First-principles data

a-InGaZnO (In:Ga:Zn = 1:1:2), In atom (bonded to 6 O; 2.63 Å from the defect) at interstitial H (charge -1; as a hydroxyl; nearest metals Zn at 2.4 Å, In at 2.6 Å, In at 2.7 Å, Ga at 2.9 Å and Zn at 2.9 Å) by HSE06 on r2SCAN geometries (remark: such values missed their lab check, which had only other elements; a learned potential made the glass; it may ionize in a larger cell; metals trap two of the electrons, and in HSE06 such forms are almost never as stable as charge +1; includes a lasting rearrangement of the glass; the sign means little, as η is near 1) → ¹¹⁵In nuclear quadrupole coupling constant (C_Q) -266 MHz
amorphous InGaZnO4 of low density (5.53 g/cm³), In atom (bonded to 5 O; 3.46 Å from the defect) at interstitial H (charge +1; as a hydroxyl; nearest metals In at 2.5 Å, In at 2.6 Å, Ga at 2.9 Å, In at 3.2 Å and In at 3.5 Å) by HSE06 on r2SCAN geometries (remark: such values missed their lab check, which had only other elements; a learned potential made the glass) → ¹¹⁵In nuclear quadrupole coupling constant (C_Q) -148 MHz
a-InGaZnO (In:Ga:Zn = 4:2:3), In atom (bonded to 4 O; to 5 O without the defect; 2.03 Å from the defect) at an O vacancy with one H 3.7 Å away (charge -1; as H on metal; the missing O was bonded to 1 In, 1 Ga and 2 Zn; the metals nearest to the vacant site are Zn at 1.6 Å, In at 2.0 Å, In at 2.2 Å, Zn at 2.3 Å and Ga at 3.0 Å) by LAK on r2SCAN geometries (remark: such values missed their lab check, which had only other elements; a learned potential made the glass; it may ionize in a larger cell; metals trap two of the electrons, and in HSE06 such forms are almost never as stable as charge +1) → ¹¹⁵In nuclear quadrupole coupling constant (C_Q) -83 MHz
amorphous indium gallium oxide with an atomic In:Ga ratio of 1:1, In atom (bonded to 5 O; 2.54 Å from the defect) at interstitial H (charge -1; as a hydroxyl; nearest metals Ga at 2.5 Å, In at 2.5 Å, In at 2.7 Å, In at 2.7 Å and In at 2.8 Å) by HSE06 on r2SCAN geometries (remark: such values missed their lab check, which had only other elements; a learned potential made the glass; it may ionize in a larger cell; metals trap two of the electrons, and in HSE06 such forms are almost never as stable as charge +1; includes a lasting rearrangement of the glass) → ¹¹⁵In nuclear quadrupole coupling constant (C_Q) 214 MHz
amorphous indium zinc oxide with an atomic In:Zn ratio of 2:1, In atom (bonded to 5 O at 2.04 to 2.21 Å), defect-free, quenched sample 3 by HSE06 on r2SCAN geometries (remark: such values missed their lab check, which had only other elements; a learned potential made the glass) → ¹¹⁵In nuclear quadrupole coupling constant (C_Q) 377 MHz
amorphous indium zinc oxide with an atomic In:Zn ratio of 5:1, In atom (bonded to 6 O at 2.09 to 2.33 Å), defect-free, quenched sample 3 by DFT (r2SCAN) (remark: such values missed their lab check, which had only other elements; a learned potential made the glass) → ¹¹⁵In nuclear quadrupole coupling constant (C_Q) -240 MHz, asymmetry parameter η of the electric field gradient tensor 0.51
amorphous In-Ga-Zn oxide (In:Ga:Zn = 3:1:2), In atom (with a share of the trapped electrons; neighbours O at 2.18, 2.24 and 2.33 Å; nearest metal Zn at 3.04 Å; 1.95 Å from the defect) at an O vacancy holding one H (charge -1; as H on metal; the missing O was bonded to 3 In; nearest metals In at 1.9 Å, In at 2.2 Å, In at 2.2 Å, Zn at 3.5 Å and Zn at 3.5 Å) by LAK on r2SCAN geometries (remark: such values missed their lab check, which had only other elements; a learned potential made the glass; it may ionize in a larger cell; metals trap two of the electrons, and in HSE06 such forms are almost never as stable as charge +1; includes a lasting rearrangement of the glass) → ¹¹⁵In nuclear quadrupole coupling constant (C_Q) 182 MHz, asymmetry parameter η of the electric field gradient tensor 0.59
a-InGaZnO (In:Ga:Zn = 2:2:1), In atom (bonded to 6 O; to 5 O without the defect; 2.98 Å from the defect) at interstitial H (charge +1; as a hydroxyl; nearest metals In at 2.7 Å, Zn at 2.9 Å, In at 3.0 Å, Zn at 3.0 Å and In at 3.0 Å) by DFT (r2SCAN) (remark: such values missed their lab check, which had only other elements; a learned potential made the glass; includes a lasting rearrangement of the glass) → ¹¹⁵In nuclear quadrupole coupling constant (C_Q) -185 MHz, asymmetry parameter η of the electric field gradient tensor 0.13
amorphous indium gallium oxide with an atomic In:Ga ratio of 3:1, In atom (bonded to 6 O at 2.14 to 2.23 Å), defect-free, quenched sample 5 by DFT (r2SCAN) (remark: such values missed their lab check, which had only other elements; a learned potential made the glass; the sign means little, as η is near 1) → ¹¹⁵In nuclear quadrupole coupling constant (C_Q) -46 MHz, asymmetry parameter η of the electric field gradient tensor 0.91
a-InGaZnO (In:Ga:Zn = 3:2:1), In atom (neighbours O at 2.11, 2.20, 2.21, 2.25 and 2.40 Å; H at 1.85 Å; nearest metal Ga at 3.16 Å; 1.85 Å from the defect) at interstitial H (charge -1; as H on metal; nearest metals In at 1.8 Å, In at 1.9 Å, In at 2.7 Å, In at 3.0 Å and Zn at 3.2 Å) by DFT (r2SCAN) (remark: such values missed their lab check, which had only other elements; a learned potential made the glass; usually not the lowest form at this charge) → ¹¹⁵In nuclear quadrupole coupling constant (C_Q) -248 MHz, asymmetry parameter η of the electric field gradient tensor 0.68
a-InGaZnO (In:Ga:Zn = 10:1:1), In atom (bonded to 6 O; 3.05 Å from the defect) at interstitial H (charge -1; as a hydroxyl; nearest metals In at 2.7 Å, In at 2.8 Å, In at 2.8 Å, In at 3.0 Å and In at 3.0 Å) by DFT (r2SCAN) (remark: such values missed their lab check, which had only other elements; a learned potential made the glass; metals trap two of the electrons, and in HSE06 such forms are almost never as stable as charge +1; includes a lasting rearrangement of the glass) → ¹¹⁵In nuclear quadrupole coupling constant (C_Q) -299 MHz, asymmetry parameter η of the electric field gradient tensor 0.37
a-InGaZnO (In:Ga:Zn = 3:1:1), In atom (bonded to 5 O; 3.19 Å from the defect) at an O vacancy (charge +2; the missing O was bonded to 2 In and 1 Ga; nearest metals Ga at 2.1 Å, In at 2.2 Å, In at 2.3 Å, In at 3.2 Å and Zn at 3.3 Å) by LAK on r2SCAN geometries (remark: such values missed their lab check, which had only other elements; a learned potential made the glass; includes a lasting rearrangement of the glass) → ¹¹⁵In nuclear quadrupole coupling constant (C_Q) 152 MHz